Calculated properties

Calculations on one CO2 molecule in a-C:H with 36 at.% H (modeled as C96H54) (at one cell's bottleneck, in a ring of 23 C atoms, centred 1.52 Å from the nearest atom of the undisturbed glass, closest contact O to H 1.83 Å, at the transition state) with r2SCAN+rVV10 (remark: the glass is a bond-switching model; for the intact gas, which may also react with the glass) yield a net molecular charge (Bader) of -0.08 e, a longest intramolecular bond length of 1.167 Å, a maximum host-atom displacement of 0.68 Å and a glass strain energy of 0.69 eV.